Simulation summary

## InAg3 (Fm-3m)
PBEsol results
DOS within ~0.2 eV of EF: 0.264 states/eV per atom
elastic constant C11: 101.2 GPa
elastic constant C12: 104.1 GPa
elastic constant C44: 58.82 GPa

## simple cubic silicon, (111) in-plane biaxial strain of +1%
LDA results
DOS within ~0.2 eV of EF: 0.435 states/eV per atom
Fermi-surface average of vF: 12.93 10⁵ m/s
elastic strain energy: 1.391 meV per atom
direction-averaged in-plane stress σip (positive for tension): 1.188 GPa

## trigonal ordered Ta0.5Nb0.5P (P3m1)
vdW-DF-cx results
remark: doubtful
DOS within ~0.2 eV of EF: 0.421 states/eV per atom

## orthorhombic ordered Sr1.5Ca1.5AuHg (Amm2), (001) in-plane biaxial strain of +1%
PBEsol results
remark: doubtful
DOS within ~0.2 eV of EF: 0.566 states/eV per atom

## cubic SnCoCuAg (F-43m), under 5 GPa pressure
PBE results
DOS within ~0.2 eV of EF: 0.663 states/eV per atom
Fermi-surface average of vF: 4.755 10⁵ m/s
spin polarization near the Fermi level: -28.02 %

## orthorhombic TaPt2Si (Pmc21), under uniaxial strain of +1.5% in the [001] direction
r2SCAN results
DOS within ~0.2 eV of EF: 0.455 states/eV per atom

## tetragonal NbTiSr2O6 (P4/mmm), at the lattice parameters of Sr2HfNbO6
PBE results
DOS within ~0.2 eV of EF: 0.239 states/eV per atom

## PtNiCu2Al4 (Pmm2), +6.75% shear strain between [001] and [010]
PBE results
DOS within ~0.2 eV of EF: 0.260 states/eV per atom
elastic strain energy: 4.294 meV per atom

## trigonal Pb2TiS4Se2 (P-3m1)
AM05 results
DOS within ~0.2 eV of EF: 0.462 states/eV per atom

## rhombohedral PtSTe (R3m)
PBEsol results
DOS within ~0.2 eV of EF: 0.619 states/eV per atom
Fermi-surface average of vF: 3.361 10⁵ m/s

## RbNbF3 (Pm-3m), at 12 GPa
PBE results
DOS within ~0.2 eV of EF: 1.006 states/eV per atom

## tetragonal VSrAs2 (I4/mmm)
PBEsol results
remark: doubtful
DOS within ~0.2 eV of EF: 0.616 states/eV per atom

## hexagonal NiPtCo6 (P-6m2), under uniaxial strain of +2% in the [11-20] direction
LDA results
DOS within ~0.2 eV of EF: 0.740 states/eV per atom
spin polarization near the Fermi level: -51.02 %
highest spin magnetic moment among all atomic sites: 1.676 μB

## Sr2Ta2Ir4Ga (C2/m)
LDA (VWN) results
DOS within ~0.2 eV of EF: 0.510 states/eV per atom

## tetragonal Al2PtCo (P4/mmm)
BLYP results
DOS within ~0.2 eV of EF: 0.362 states/eV per atom
Fermi-surface average of vF: 6.155 10⁵ m/s
spin polarization near the Fermi level: 15.41 %
highest spin magnetic moment among all atomic sites: 0.723 μB

## hexagonal ZrSeTe (P-6m2)
r²SCAN+rVV10 results
remark: doubtful
DOS within ~0.2 eV of EF: 0.308 states/eV per atom

## tetragonal Al3CuAg3Pt (P4mm), at the lattice parameters of PtNi3CuAl3
PBE results
DOS within ~0.2 eV of EF: 0.208 states/eV per atom

## monoclinic Zr2Ba2N3F3 (Cm), at the lattice parameters of Ba2Ti2N3F3
r2SCAN results
remark: doubtful
DOS within ~0.2 eV of EF: 0.141 states/eV per atom

## CoAl7 (P-6m2)
PBEsol results
DOS within ~0.2 eV of EF: 0.439 states/eV per atom
spin polarization near the Fermi level: -10.22 %
highest spin magnetic moment among all atomic sites: 0.410 μB

## tetragonal Sn2CS2 (I4/mmm)
LDA (VWN) results
DOS within ~0.2 eV of EF: 0.280 states/eV per atom

## Ga3N2As (P3m1)
r2SCAN results
DOS within ~0.2 eV of EF: 0.112 states/eV per atom

## trigonal Hg2SbBr (P3m1), at the lattice parameters of Hg2BiBr
PBE+SOC results
DOS within ~0.2 eV of EF: 0.331 states/eV per atom
Fermi-surface average of vF: 6.244 10⁵ m/s

## cubic gold (Fm-3m)
r2SCAN results
DOS within ~0.2 eV of EF: 0.271 states/eV per atom
Fermi-surface average of vF: 14.22 10⁵ m/s
G_Hill: 18.80 GPa
Young's modulus E in the Hill approximation: 54.20 GPa
elastic constant C11: 169.7 GPa
elastic constant C12: 147.4 GPa
lab value: shear modulus 28 GPa (fcc, polycrystal), Young's modulus 78 GPa (293 K), C11 186 GPa (single crystal, 298 K, adiabatic), C12 163.1 GPa (fcc, 300 K)

## monoclinic ordered Ti0.75Zr0.25N (C2/m)
PBEsol results
DOS within ~0.2 eV of EF: 0.403 states/eV per atom